Computed values

At the r2SCAN+rVV10 level, a SrSe(100) (Fm-3m)/Rb2PtS2(001) (Immm) junction, lattice match 2 shows an ideal work of separation (W_sep) of 0.266 J m-2, a shortest film–substrate distance of 3.38 angstrom and an interface dipole barrier of 0.693 eV.
According to DFT-r2SCAN, tetragonal ScZr2Ti2Os5 (space group P4/mmm) has a volume per atom of 16.1 Å³/atom.
At the r2SCAN+rVV10 with HSE06 band edges level, Fm-3m Al(100) on P-43m Cu3TaS4(100) (remark: this method failed a lab check: a barrier's change between two metals on one substrate) shows an n-type SBH of 0.923 eV and a p-type SBH of 1.92 eV.
According to r2SCAN+rVV10, an In(101) (I4/mmm)/PtGe2(110) (Pnnm) junction has an ideal work of separation (W_sep) of 1.23 J m-2, a shortest film–substrate distance of 2.72 angstrom and a work function of In minus that of PtGe2 of -0.504 eV.
At the HSE06 + spin-orbit coupling level, the CdSe/InAs heterojunction grown on CdSe(110) (remark: this method failed a lab check: barrier for electrons) shows an electron barrier from CdSe into InAs of -0.315 eV.
At the r2SCAN+rVV10 level, a LaGaO3(110) (Pnma)/CsICl2(01-12) (R-3m) junction shows an ideal work of separation (W_sep) of 0.385 J m-2, a shortest film–substrate distance of 2.74 angstrom and an interface dipole barrier of -0.211 eV.
At the DFT-r2SCAN level, orthorhombic RhPtBe4 (space group F222) shows a volume per atom of 10.1 Å³/atom.
According to r2SCAN+rVV10 with HSE06 band edges, BiOBr(001) (P4/nmm)/Sm2O2Se(01-11) (P-3m1) (remark: 4f levels left out) has a hole barrier from BiOBr into Sm2O2Se of -2.79 eV and an electron barrier from Sm2O2Se into BiOBr of -2.97 eV.
According to DFT-r2SCAN, Ti on amorphous ZrO2 (remark: a learned potential made the glass) has a vacuum WF of the gate electrode with the dielectric removed of 3.74 eV and an ideal work of separation with unrelaxed surfaces of 4.97 J m-2.
At the r2SCAN+rVV10 with HSE06 band edges level, Fm-3m LiF(100) on P-4m2 AlInAs2(112) [zincblende (110)] shows a hole barrier from LiF into AlInAs2 of -5.94 eV and an electron barrier from AlInAs2 into LiF of 4.51 eV.
According to r2SCAN+rVV10 with HSE06 band edges, the ZrSSe/PtS2 vdW heterojunction has an electron barrier from PtS2 into ZrSSe of -0.669 eV.
At the r2SCAN+rVV10 with HSE06 band edges level, AlP(110) (F-43m) contacted by Cu3Sn(100) (Pmmn) (remark: this method failed a lab check: a barrier's change between two metals on one substrate) shows an n-type SBH of 0.630 eV and a p-type SBH of 1.64 eV.